First-principles data

Q: What does GGA-PBEsol give for AlNb3C (space group Pm-3m)?
A: The Poisson's ratio (Hill average) is 0.433, the longitudinal speed of sound in a polycrystal is 5.915 km/s, the transverse speed of sound in a polycrystal is 2.033 km/s and the elastic Debye temperature is 276.1 K.

Q: What does GGA-PBEsol give for SnInAg (space group Amm2)?
A: The Poisson's ratio (Hill average) is 0.376, the longitudinal speed of sound in a polycrystal is 3.199 km/s, the transverse speed of sound in a polycrystal is 1.425 km/s and the elastic Debye temperature is 169.7 K.

Q: What does PBEsol+SOC give for AlLaCl6 (space group Fm-3m)?
A: The Poisson's ratio (Hill average) is 0.326, the longitudinal speed of sound in a polycrystal is 5.114 km/s, the transverse speed of sound in a polycrystal is 2.600 km/s and the elastic Debye temperature is 272.2 K.

Task: estimate the GGA-PBEsol result for AlBa3O (space group Pm-3m).
Answer: Poisson's ratio (Hill average) 0.289, longitudinal speed of sound in a polycrystal 3.544 km/s, transverse speed of sound in a polycrystal 1.932 km/s and elastic Debye temperature 203.8 K